Computed values

At the DFT (PBEsol) level, the (100) surface of ZnMnCr2F8 (C2/m, monoclinic) (d_slab = 6.8 Å) (remark: not the ground state) shows an electron work function of 3.34 eV.